| Crystal | Space group | Method | Bulk modulus [GPa] |
|---|---|---|---|
| trigonal ZrTi3Mn8 | P3m1 | PBEsol | 232 |